DFT results

Crystal & Symmetry & Case & Method & Remark & Result \\
\hline
C$_{14}$H$_3$F$_4$ & P-6, No. 174 & - & r²SCAN, for the best-conducting or the mean polarisation & - & energy of the lowest-lying plasmon mode for the most conducting or the mean polarization 1.82 eV \\
AgPb$_2$Ni$_2$V$_3$O$_{12}$ & I4$_1$/acd, No. 142 & - & r²SCAN+U & - & G 46 GPa; Young modulus 120 GPa \\
CeSbNTe$_2$ & R-3m, No. 166 & - & r²SCAN & - & atomic volume 27 Å3/atom \\
La$_3$Cu$_3$BiSb$_3$ & R3c, No. 161 & temperature: 900, carriers: holes, doping: 19 & r²SCAN & - & effective polar-mode energy E$_{po}$ 16 meV; longitudinal modulus used as AMSET input 136 GPa \\
Sc$_2$PS & R-3m, No. 166 & - & r²SCAN, at 300 K with vibrations & - & equilibrium volume at 300 K (r2SCAN + phonons) 18.52 Å3/atom \\
AlRhO$_3$ & R3m, No. 160 & - & a fit to the RPA's screening (on r²SCAN's bands) & - & screening parameter μ 1.47 Å⁻¹ \\
Sr$_3$Mg$_3$Pt$_5$TiO$_{18}$ & C2, No. 5 & - & r²SCAN & - & atomic volume 14 Å3/atom \\
K$_3$TaNb$_2$(BO$_3$)$_6$ & P-1, No. 2 & - & r²SCAN & - & net spin moment 0.0 μ_B/atom \\
CaCo$_2$Si$_2$ & I4/mmm, No. 139 & - & GGA-PBEsol & - & net spin moment 0.0 μ_B/atom \\
ZnAl$_2$GeN$_4$ & P-42m, No. 111 & temperature: 300, grain: 20 & r²SCAN & - & lattice contribution to the thermal conductivity at 300 K, maximized over direction (Boltzmann equation, r2SCAN functional) 93.47 W/(m·K); mean κ$_{lat}$ at 300 K with no phonon–isotope scattering (r2SCAN phonon BTE) 99.77 W/(m·K); 4-phonon to total scattering rate ratio for heat-carrying modes (phonon BTE, r2SCAN, 300 K) 2.6 %; Λ at κ$_{cum}$/κ$_L$ = 0.5 (r2SCAN phonon BTE, 300 K) 290.6 nm; lattice contribution to the thermal conductivity along a at 300 K (Boltzmann transport, r2SCAN functional) 93.47 W/(m·K); b-axis lattice thermal conductivity at 300 K from the Boltzmann transport equation with r2SCAN 93.47 W/(m·K) \\
KSr$_2$Hg$_2$V$_3$O$_{12}$ & I4$_1$/acd, No. 142 & - & r²SCAN & - & density 5.50 g/cc; energy relative to the most stable decomposition products 23 meV per atom; cohesive energy (E$_{coh}$) 5.04 eV/atom \\
MnTiO$_4$ & Cmmm, No. 65 & temperature: 300 & r²SCAN+U & without scattering by spins & phonon thermal conductivity κ$_{ph}$ in the direction where it is highest, from the Boltzmann equation with r2SCAN+U at 300 K 33.86 W/(m·K); directionally averaged isotopically pure lattice thermal conductivity κ$_{lat}$ at 300 K from the Boltzmann transport equation with r²SCAN+U 24.29 W/(m·K); r2SCAN+U phonon thermal conductivity in the a direction at 300 K from Boltzmann transport theory 20.53 W/(m·K); lattice thermal conductivity along the b axis at 300 K (BTE, r2SCAN+U) 18.04 W/(m·K); c-axis lattice thermal conductivity at 300 K from the Boltzmann transport equation with r2SCAN+U 33.86 W/(m·K) \\
HgIn$_4$Br$_5$ & P4/m, No. 83 & - & r²SCAN+rVV10, with independent particles & - & imaginary refractive index k of the film at 193 nm 1.90; film n at 193 nm 1.30; absorber thickness for OD = 3 at λ = 193 nm 58 nm \\
MgTa3N4 & P-3m1 & (10-11) surface & r²SCAN & - & surface formation energy 2.2 J/m² \\
LiIn$_2$Pb & P4/mmm, No. 123 & - & r²SCAN & - & ΔH$_f$ -0.2 eV/atom \\
Tl$_2$In$_4$Ga$_4$Te$_{19}$ & P-4, No. 81 & temperature: 300 & r²SCAN & - & mean κ$_{lat}$ at 300 K with no phonon–isotope scattering (r2SCAN phonon BTE) 0.43 W/(m·K); 4-phonon to total scattering rate ratio for heat-carrying modes (phonon BTE, r2SCAN, 300 K) 20.0 %; Λ at κ$_{cum}$/κ$_L$ = 0.5 (r2SCAN phonon BTE, 300 K) 17.9 nm \\
aluminum orthoniobate & I4$_1$md, No. 109 & - & r²SCAN & - & ΔH$_f$ -3.0 eV/atom \\
CoNi$_2$Ga$_2$Ge & Cmmm, No. 65 & - & r²SCAN & - & B$_0$ 156 GPa \\
ordered SnSe$_{0.5}$S$_{0.5}$ & Pmc2$_1$, No. 26 & - & r²SCAN+rVV10 & - & G 21 GPa; Young modulus 51 GPa \\
KBeH3 & P63/mmc & temperature: 300 & r²SCAN & - & lattice contribution to the thermal conductivity at 300 K, maximized over direction (Boltzmann equation, r2SCAN functional) 16.16 W/(m·K); mean κ$_{lat}$ at 300 K with no phonon–isotope scattering (r2SCAN phonon BTE) 9.89 W/(m·K); 4-phonon to total scattering rate ratio for heat-carrying modes (phonon BTE, r2SCAN, 300 K) 18.0 %; Λ at κ$_{cum}$/κ$_L$ = 0.5 (r2SCAN phonon BTE, 300 K) 21.2 nm; lattice contribution to the thermal conductivity along a at 300 K (Boltzmann transport, r2SCAN functional) 6.60 W/(m·K); b-axis lattice thermal conductivity at 300 K from the Boltzmann transport equation with r2SCAN 6.60 W/(m·K) \\
W$_2$Be$_2$SiC$_4$ & P3m1, No. 156 & - & HSE & - & theoretical E$_{gap}$ 0.0 eV \\
strontium carbodiimide & Pnnm, No. 58 & - & DD-r²SCANH with spin-orbit coupling & - & DD-r²SCANH E$_g$(min. direct) − E$_g$(fundamental) 0.70 eV \\
ZnAl$_2$SiN$_4$ & I-42m, No. 121 & temperature: 300 & HSE & - & lattice thermal conductivity along the most conductive direction at 300 K from the Boltzmann transport equation with HSE06 72.08 W/(m·K); orientation-averaged phonon thermal conductivity at 300 K excluding phonon-isotope scattering (BTE with the HSE06 hybrid functional) 74.82 W/(m·K); 4ph share of the total scattering rate of heat-carrying phonons at 300 K (HSE06 phonon BTE) 2.3 %; Λ$_{50}$ at 300 K (phonon BTE, HSE06) 303.5 nm; lattice contribution to the a-axis thermal conductivity at 300 K (HSE06 + BTE) 70.41 W/(m·K); HSE06-BTE κ$_l$ ∥ b at 300 K 70.41 W/(m·K) \\
SrIF$_5$ & Cm, No. 8 & - & PBE0 & without LO-TO splitting & highest-frequency Γ mode without LO–TO splitting 510 1/cm \\
cobalt nickel hydride (CoNiH2) & Pmma, #51 & - & r²SCAN & - & ΔH$_f$ 0.1 eV/atom \\
Po$_3$Se$_4$ & P-1, No. 2 & - & r²SCAN+rVV10 & - & b-axis plasma frequency 0.42 eV; plasma energy along the c direction 0.57 eV; maximum directional plasma frequency ω$_p$,max 0.66 eV \\
ordered CdIn$_{1.5}$Ga$_{0.5}$GeN$_4$ & P1, No. 1 & temperature: 300 & Boltzmann equation in r²SCAN & - & κ$_l$,avg at T = 300 K (r²SCAN) 28.1 W/(m·K); smallest principal value of the lattice thermal conductivity tensor at 300 K from the Boltzmann transport equation with r²SCAN 26.41 W/(m·K); max-to-min anisotropy ratio of the phonon thermal conductivity at 300 K from r²SCAN BTE calculations 1.11; average frequency-normalised phonon linewidth at 300 K (Boltzmann transport, r2SCAN) 0.51 %; r2SCAN BTE coherent share of κ$_{lat}$ at 300 K 0.34 % \\
HfNi3 & Pm-3m & element: Ni & r²SCAN, harmonic & - & minimum optical phonon frequency at q = 0 (r2SCAN, imaginary given as negative) 147 1/cm; r2SCAN wavenumber of the highest optical mode at Γ excluding the non-analytical term 243 1/cm; DFT (r2SCAN) frequency of the lowest-lying period-doubling lattice mode (imaginary taken as negative) 77 1/cm; largest imaginary phonon frequency (r2SCAN, given as negative, 0 if none) 0 1/cm; highest r2SCAN phonon frequency 251 1/cm; mean vibrational frequency from the r²SCAN functional 180 1/cm \\
FeNi$_4$ & I4/m, No. 87 & - & r²SCAN & - & ΔH$_f$ -0.1 eV/atom \\
Sc$_3$Si$_2$Se & Pmmn, No. 59 & - & r²SCAN & - & net spin moment 0.0 μ_B/atom \\
(ClF$_2$)(PF$_6$) & P-1, No. 2 & - & BSE on r²SCAN & - & chlorine K-edge XANES linear dichroic signal 2.06 Mb; Bethe-Salpeter exciton binding energy E$_b$ of the first Cl 1s absorption peak 6.9 eV \\
tantalum oxide nitride & Pca2$_1$, No. 29 & - & r²SCANh & - & ε$_∞$ 7.53; lowest zone-center optical phonon frequency 127 1/cm; wavenumber of the highest vibrational mode at the Brillouin zone center with TO–LO splitting 898 1/cm \\